Task: estimate the r²SCAN+rVV10 result for ScFe2CoC (P4/mmm).
Answer: net magnetic moment μ 1.00 μ_B/atom